Simulation summary

With r2SCAN+U, we obtain for ZnCoFeO4 (space group Imma) a D_calc of 5.47 g/cm3.
With PBEsol, we obtain for hexagonal YBeSi (space group P63/mmc, No. 194) a D_calc of 4.10 g/cm3, an energy relative to the most stable decomposition products of -40 meV atom⁻¹ and a density of states at the Fermi level of 0.46 per eV per atom.